First-principles data

According to PET-OMat-S (machine-learned potential), Bi-site In (In<sub>Bi</sub>) in La<sub>3</sub>CoBi [R-3m] (substituted fraction x = 1/7) has an energy of substitution of 0.9 eV. According to r2SCAN, MoCu<sub>4</sub> (110) [I4/mmm] (7.2 Å thick layer) has a work function Φ of 4.4 eV. At the HSE06 level, TaWSe<sub>3</sub>Te [P3m1] shows an electronic density of states near the Fermi level (within about 0.4 eV) of 0.326 states/eV per atom. At the vdW-DF-cx level, the (001) surface of Al2VO5 [Cmcm] (14.3 Å film) shows a total magnetic moment per atom of 0.1 Bohr magnetons per atom.